Simulation summary

Crystal & Symmetry & System & Theory & Remark & Result \\
\hline
rutile GeO2 & P42/mnm & Os on Ge's site, charge 0, spin 1, about D2h symmetry, nucleus: Ge with 6 O at 1.86 to 1.93 Å, 2.93 Å from the atom with the most spin, mean of 2 alike & DD-PBE0 on HSE06 geometries & - & germanium-73 quadrupole coupling constant (QCC) -25.0 MHz; atomic spin population (Voronoi partitioning) -0.002 electrons \\
bixbyite Y$_2$O$_3$ & - & hydrogen in an interstitial position next to substitutional germanium on the yttrium site (H$_{\mathrm{i}}$–Ge$_{\mathrm{Y}}$), charge -1, spin 1/2, on the Y site with 6 O at a mean 2.28 Å, about C1 symmetry, nucleus: Ge with 2 O at 1.92 to 1.93 Å, part of the defect and with the most spin & PBEsol on HSE06 geometries & this charge is never the stable one & germanium-73 quadrupole coupling constant (QCC) 46.5 MHz; atomic spin population (Voronoi partitioning) 0.416 electrons \\
wurtzite AlN & P63mc & Ge on Al's site next to Li on Al's site, charge 0, spin 1/2, about Cs symmetry, nucleus: Ge with 4 N at 1.82 to 1.89 Å, part of the defect, 4.93 Å from the atom with the most spin & DD-PBE0 on HSE06 geometries & - & germanium-73 quadrupole coupling constant (QCC) 22.0 MHz; atomic spin population (Voronoi partitioning) 0.001 electrons \\
alpha-Al2O3 & R-3c & Ge on Al's site next to Hf on Al's site, charge -1, spin 1/2, about C3 symmetry, nucleus: Ge with 3 O at 2.01 Å, part of the defect and with the most spin & HSE & - & germanium-73 quadrupole coupling constant (QCC) 145 MHz; η$_{EFG}$ 0.00; atomic spin population (Voronoi partitioning) 0.448 electrons; s contribution to the site's PAW-sphere spin magnetisation 0.054 electrons; p-orbital spin population in the atom's PAW sphere 0.263 electrons; N$_d$↑ − N$_d$↓ in the atom's PAW sphere 0.004 electrons \\
α-quartz SiO$_2$ & P3$_2$21, trigonal & substitutional zirconium on the silicon site next to substitutional germanium on the silicon site (Zr$_{\mathrm{Si}}$–Ge$_{\mathrm{Si}}$), charge -1, spin 1/2, about C1 symmetry, nucleus: Ge with 4 O at 1.80 to 1.95 Å, part of the defect and with the most spin & DD-PBE0 on HSE06 geometries & a lower, rearranged state exists & germanium-73 quadrupole coupling constant (QCC) 44.4 MHz; atomic spin population (Voronoi partitioning) 0.554 electrons \\
β-Ga$_2$O$_3$ & - & substitutional zinc on the gallium site next to substitutional germanium on the gallium site (Zn$_{\mathrm{Ga}}$–Ge$_{\mathrm{Ga}}$), charge +1, spin 1/2, on the Ga site with 4 O at a mean 1.84 Å and the Ga site with 4 O at a mean 1.84 Å, about C1 symmetry, nucleus: Ge with 4 O at 1.74 to 1.78 Å, part of the defect, 4.73 Å from the atom with the most spin & PBEsol on HSE06 geometries & - & germanium-73 quadrupole coupling constant (QCC) -18.4 MHz; atomic spin population (Voronoi partitioning) 0.000 electrons \\
monoclinic ZrO$_2$ & - & substitutional silicon on the zirconium site next to substitutional germanium on the zirconium site (Si$_{\mathrm{Zr}}$–Ge$_{\mathrm{Zr}}$), charge -1, spin 1/2, about C1 symmetry, nucleus: Ge with 3 O at 1.82 to 1.87 Å, part of the defect and with the most spin & r²SCAN on HSE06 geometries & this charge is never the stable one & germanium-73 quadrupole coupling constant (QCC) 34.3 MHz; atomic spin population (Voronoi partitioning) 0.470 electrons \\
4H-SiC & - & substitutional vanadium on the silicon site next to substitutional germanium on the silicon site, 4H polytype, charge 0, spin 1/2, on the hexagonal site of Si and the quasi-cubic site of Si, about Cs symmetry, nucleus: Ge with 4 C at 1.95 to 1.97 Å, part of the defect, 3.14 Å from the atom with the most spin & r²SCAN on HSE06 geometries & - & germanium-73 quadrupole coupling constant (QCC) -7.64 MHz; atomic spin population (Voronoi partitioning) -0.001 electrons \\